Calculated properties

compound & method & remark & result \\
\hline
Fm-3m RbBr(100) on P-3m1 HfS2(0001) & r2SCAN+rVV10 with HSE06 band edges & - & valence band offset Ev(RbBr) − Ev(HfS2) 0.262 eV; conduction band offset Ec(RbBr) − Ec(HfS2) 3.78 eV \\
bct indium (110)/face-centered cubic rhodium (111) interface, fit 2 & r2SCAN+rVV10 & - & work of separation 3.08 J m-2; minimum atom–atom distance between film and substrate 2.62 Å; contact potential difference Φ(In) − Φ(Rh) -1.21 eV \\
P63/mmc Ti2AlN(0001) on Fm-3m KCl(100), fit 2 & r2SCAN+rVV10 & - & minimum atom–atom distance between film and substrate 2.54 Å; interface dipole Δ 3.12 eV \\
1L-cadmium bromide/1L-gallium(II) sulfide & HSE06 with r2SCAN's spin-orbit shift & - & calculated bandgap of GaS 3.30 eV; calculated bandgap of CdBr2 4.38 eV \\
AlSb0.9375P0.0625/GaSb0.75As0.25 heterojunction (substrate: GaSb(001)) & HSE06 + SOC & - & conduction band offset Ec(GaAs0.25Sb0.75) − Ec(AlP0.0625Sb0.9375) -0.708 eV; valence band offset Ev(AlP0.0625Sb0.9375) − Ev(GaAs0.25Sb0.75) -0.457 eV; calculated bandgap of AlSb0.9375P0.0625 1.49 eV; calculated bandgap of GaSb0.75As0.25 0.325 eV \\
fcc copper (111)/trigonal lanthanum oxide (0001) interface & r2SCAN+rVV10 & - & minimum atom–atom distance between film and substrate 2.15 Å; interface dipole Δ 1.85 eV \\
Mg0.6875Hg0.3125Te/cadmium telluride heterojunction (substrate: CdTe(110)) & HSE06 + SOC & - & conduction band offset Ec(CdTe) − Ec(Hg0.3125Mg0.6875Te) -0.0590 eV; valence band offset Ev(Hg0.3125Mg0.6875Te) − Ev(CdTe) -0.232 eV; calculated bandgap of Mg0.6875Hg0.3125Te 1.56 eV; calculated bandgap of CdTe 1.27 eV \\
hexagonal copper scandium oxide (11-22)/cubic silicon (110) interface, fit 4 & r2SCAN+rVV10 & - & work of separation 2.02 J m-2; minimum atom–atom distance between film and substrate 1.68 Å; interface dipole Δ -0.950 eV \\
tetragonal Ti5Te4 (100)/cubic lead telluride (110) interface & r2SCAN+rVV10 & this method failed a lab check: work of separation & work of separation 0.300 J m-2 \\
1L-tungsten sulfoselenide/1L-W0.5Mo0.5S2 & r2SCAN+rVV10 with HSE06 band edges & - & conduction band offset Ec(WSeS) − Ec(Mo0.5W0.5S2) -0.00277 eV \\
tetragonal CoPt (100)/orthorhombic perovskite gadolinium orthogallate (100) interface & r2SCAN+rVV10 & this method failed a lab check: work of separation & work of separation 1.71 J m-2 \\
cubic calcium oxide (100)/trigonal SrMg2Bi2 (0001) stack & r2SCAN+rVV10 with HSE06 band edges & - & valence band offset Ev(CaO) − Ev(SrMg2Bi2) -3.43 eV; conduction band offset Ec(CaO) − Ec(SrMg2Bi2) 1.32 eV \\
trigonal samarium oxysulfide (01-11)/cubic strontium titanate (100) stack & r2SCAN+rVV10 with HSE06 band edges & 4f levels left out & valence band offset Ev(Sm2O2S) − Ev(SrTiO3) 0.745 eV; conduction band offset Ec(Sm2O2S) − Ec(SrTiO3) 1.34 eV \\
Fm-3m Au(111) on Fddd TiSi2(001), fit 3 & r2SCAN+rVV10 & - & work of separation 2.51 J m-2; minimum atom–atom distance between film and substrate 2.39 Å; contact potential difference Φ(Au) − Φ(TiSi2) 1.61 eV \\
tetragonal Hf2Ge (101)/4H silicon carbide (11-20) stack & r2SCAN+rVV10 with HSE06 band edges & this method failed a lab check: a barrier's change between two metals on one substrate & Schottky barrier Φn 1.47 eV; Schottky barrier Φp 1.67 eV \\
fcc copper (111)/rhombohedral SnSb2Te4 (0001) stack & r2SCAN+rVV10 with HSE06 band edges & this method failed a lab check: a barrier's change between two metals on one substrate & Schottky barrier Φn -0.275 eV; Schottky barrier Φp 0.493 eV \\
Pnma IrSi(101) on F-43m ScPtSb(110) & r2SCAN+rVV10 & this method failed a lab check: work of separation & work of separation 2.45 J m-2 \\
cubic cobalt disilicide (110)/orthorhombic neptunium (010) interface, fit 2 & r2SCAN+rVV10 & - & work of separation 3.64 J m-2; minimum atom–atom distance between film and substrate 2.51 Å; contact potential difference Φ(CoSi2) − Φ(Np) 1.26 eV \\
sodium tantalate/Ca0.5Pb0.5Hf0.25Ge0.75O3 heterojunction (substrate: LaGaO3(001)) & a dielectric-dependent hybrid + SOC & this method failed a lab check: barrier for electrons & conduction band offset Ec(Ca0.5Pb0.5Hf0.25Ge0.75O3) − Ec(NaTaO3) 0.466 eV \\
cubic barium magnesium tungstate (110)/tetragonal copper indium sulfide (110) interface & r2SCAN+rVV10 & - & work of separation 0.669 J m-2; minimum atom–atom distance between film and substrate 2.06 Å; interface dipole Δ -0.997 eV \\
Fm-3m ZrO2(110) on P4mm BaTiO3(110) & r2SCAN+rVV10 & - & work of separation 1.77 J m-2; minimum atom–atom distance between film and substrate 1.86 Å \\
Ba0.5Pb0.5Hf0.75Ti0.25O3/lanthanum scandate heterojunction (substrate: KNbO3(001)) & a dielectric-dependent hybrid + SOC & this method failed a lab check: barrier for electrons & conduction band offset Ec(LaScO3) − Ec(Ba0.5Pb0.5Hf0.75Ti0.25O3) 1.79 eV \\
1L-SiH/1L-magnesium thioaluminate & r2SCAN+rVV10 with HSE06 band edges & - & conduction band offset Ec(SiH) − Ec(MgAl2S4) 0.268 eV \\
Pmmm KAuO2(011) on P63/m Si3N4(11-20) & r2SCAN+rVV10 & - & work of separation 1.68 J m-2; minimum atom–atom distance between film and substrate 1.69 Å; interface dipole Δ -2.20 eV \\
cubic carbon (110)/trigonal silica (10-11) interface, fit 2 & r2SCAN+rVV10 & - & minimum atom–atom distance between film and substrate 1.37 Å \\
face-centered cubic gold (100)/tetragonal Sr3Ti2O7 (001) interface & r2SCAN+rVV10 & - & minimum atom–atom distance between film and substrate 2.36 Å; interface dipole Δ 2.14 eV \\
orthorhombic lanthanum yttrium oxide (100)/cubic barium stannate (110) stack & r2SCAN+rVV10 with HSE06 band edges & - & valence band offset Ev(LaYO3) − Ev(BaSnO3) 0.230 eV; conduction band offset Ec(LaYO3) − Ec(BaSnO3) 4.00 eV \\
Zn0.5625Cd0.4375Se/Zn0.4375Cd0.1875Mg0.375S0.375Se0.625 on Zn0.625Cd0.375Se(001) & HSE06 + SOC & - & conduction band offset Ec(Zn0.4375Cd0.1875Mg0.375S0.375Se0.625) − Ec(Zn0.5625Cd0.4375Se) 0.413 eV; valence band offset Ev(Zn0.5625Cd0.4375Se) − Ev(Zn0.4375Cd0.1875Mg0.375S0.375Se0.625) 0.453 eV; calculated bandgap of Zn0.5625Cd0.4375Se 1.80 eV; calculated bandgap of Zn0.4375Cd0.1875Mg0.375S0.375Se0.625 2.66 eV \\
Pm-3m LaAlO3(100) on P63mc GaN(11-20) & r2SCAN+rVV10 with HSE06 band edges & - & valence band offset Ev(LaAlO3) − Ev(GaN) -1.98 eV; conduction band offset Ec(LaAlO3) − Ec(GaN) -0.316 eV \\
tetragonal titanium trialuminide (001)/rhombohedral bismuth ferrite (11-20) interface & r2SCAN+rVV10 & - & minimum atom–atom distance between film and substrate 1.80 Å \\
C2/c Ta2O5(100) on R3m MoS2(0001) & r2SCAN+rVV10 with HSE06 band edges & - & valence band offset Ev(Ta2O5) − Ev(MoS2) -3.02 eV; conduction band offset Ec(Ta2O5) − Ec(MoS2) 0.258 eV \\
tetragonal tin (110)/hexagonal ruthenium (10-11) interface, fit 4 & r2SCAN+rVV10 & - & work of separation 3.26 J m-2; minimum atom–atom distance between film and substrate 2.59 Å; contact potential difference Φ(Sn) − Φ(Ru) -0.471 eV \\